DFT results

r2SCAN+D3(BJ) predicts that WReS2Se2 (Cm) has a volume of 19.2 Å3/atom.
PET-OMat-S (machine-learned potential) gives Ti6Cu4InPb5 (Amm2) a volume of 18.9 Å3/atom.